1. Al(CH3)2 adsorbed on Al-terminated θ-CuAl2(001) precovered with 2.2 acac per nm², 1.83 nm² cell, acac: acetylacetonate: r2SCAN+rVV10//rev-vdW-DF2 (remark: the same calculation in rev-vdW-DF2 missed its lab check on clean surfaces; the surface itself rearranges; the layer has a lower arrangement that the search missed; the clean surface's cell may differ in width) change in adsorption energy relative to the clean surface (positive = weaker binding) -0.02 eV